First-principles data

crystal, system, method, remark, quadrupole coupling C_Q of ¹⁷O [MHz]
amorphous InGaZnO4, "O atom (bonded to 1 In and 2 Ga at 1.83 to 2.24 Å), quenched structure 1, no defects", LAK on r²SCAN geometries, such values missed their lab check; a learned potential made the glass, 5.16